[PBEsol] C diffusion along the Σ11 (332)[1-10] symmetric tilt grain boundary in bcc Mo (remark: the same calculation in r2SCAN missed its lab check): E_seg relative to the most stable bulk Mo site (negative = bound) = -2.15 eV